With HSE06 hybrid DFT, we obtain for the ordered In₀.₅Ga₀.₅P₀.₅Sb₀.₅ (0 1 0) surface in Cm (film thickness 10.6 Å) a theoretical smallest direct gap of 1.506 eV. Calculations on a (100) thin film of BaCuSF (~8 Å thick) with HLE17 yield a theoretical smallest direct gap of 2.776 eV. Calculations on strontium lanthanum oxide (Sr₂La₂O₅) in Cmce with SOGGA yield a theoretical smallest direct gap of 3.362 eV. Calculations on a (112̄0)-oriented surface of barium silver phosphide (BaAgP) in P6₃/mmc (film thickness 4.4 Å) with HSE06 hybrid DFT yield a theoretical smallest direct gap of 1.159 eV. Calculations on BaSr3Sb2O in I4mm with HSE06 hybrid DFT yield a theoretical smallest direct gap of 1.397 eV. With HSE06 hybrid DFT, we obtain for a (1 0 0)-oriented surface of strontium tin sulfide (SrSnS₂) in Pmn2₁ (film thickness 4.1 Å) a theoretical smallest direct gap of 2.729 eV. Calculations on a free-standing 2D crystal of MgBrAt in C2/m (2-layer) with HSEsol yield a theoretical smallest direct gap of 3.664 eV and a hole mass (harmonic mean over directions) of 0.412 m_e. Calculations on the (100) surface of Zn2SnGeAs4 in I-4 (5.7 Å film) with BEEF-vdW yield a theoretical smallest direct gap of 0.164 eV. Calculations on the Ca₃STe₂ (101̄0) surface in P6₃/mmc (film thickness 3.7 Å) with DFT-LDA yield a theoretical smallest direct gap of 0.633 eV. With HSE06 hybrid DFT, we obtain for the (100) surface of InGaNSb in Pmn21 (11.5 Å film) a theoretical smallest direct gap of 0.853 eV. With HSE03, we obtain for the (010) surface of Sr2ScNbO6 in P21/c (8.5 Å film) a theoretical smallest direct gap of 4.176 eV. With HISS, we obtain for Cd4HgS4Te in Imm2 a theoretical smallest direct gap of 1.439 eV.